[DFT-r2SCAN] ReYbSr₂O₆ (Fm-3m): saturation magnetic polarisation Js = 0.084 T, spin polarisation P(EF) = 100 %
[r2SCAN+U] Ag3NiCl6 (R-3): saturation magnetic polarisation Js = 0.052 T, spin polarisation P(EF) = 90 %
[DFT-r2SCAN] bcc Fe (Im-3m): saturation magnetic polarisation Js = 2.62 T, spin polarisation P(EF) = -66 % [lab value: saturation magnetisation = 2.2 T (bcc)]
[DFT-r2SCAN] CrFeMnSe₄ (P4₁22): saturation magnetic polarisation Js = 0.23 T, spin polarisation P(EF) = 100 %
[DFT-r2SCAN] AgCa₈N₄ (I4/m): saturation magnetic polarisation Js = 0.034 T, spin polarisation P(EF) = 23 %
[DFT-r2SCAN] Fe₇Ge₄ (Cmcm): saturation magnetic polarisation Js = 1.03 T, spin polarisation P(EF) = -60 %
[r2SCAN+U] CrK₂RbF₆ (P2₁/c): saturation magnetic polarisation Js = 0.20 T
[DFT-r2SCAN] Co₆FeTi (P4/mmm): saturation magnetic polarisation Js = 1.45 T, spin polarisation P(EF) = -71 %
[DFT-r2SCAN] GaPdCoMn (F-43m): saturation magnetic polarisation Js = 1.14 T, spin polarisation P(EF) = 36 %
[r2SCAN+U] FeLa₃O₇ (Cmcm): saturation magnetic polarisation Js = 0.24 T, spin polarisation P(EF) = 6 %
[r2SCAN+U] CoFe₃P₄O₁₆ (Pm): saturation magnetic polarisation Js = 0.043 T
[r2SCAN+U] RbMnGaF6 (P312): saturation magnetic polarisation Js = 0.38 T
[DFT-r2SCAN] Mn₅Ge₂ (Ibam): saturation magnetic polarisation Js = 0.28 T, spin polarisation P(EF) = -14 % [lab value: Mn5Ge2 (κ, low-temperature phase): saturation moment per atom = 0.14 μB (100 K, N-type ferrimagnet, compensation point 395 K)]
[r2SCAN+U+rVV10] FeMn₅MgO₁₂ (P1): saturation magnetic polarisation Js = 0.63 T
[DFT-r2SCAN] InMnCu₂Se₄ (I-42m): saturation magnetic polarisation Js = 0.25 T, spin polarisation P(EF) = 100 %
[DFT-r2SCAN] AlFeCrTi (F-43m): saturation magnetic polarisation Js = 0.66 T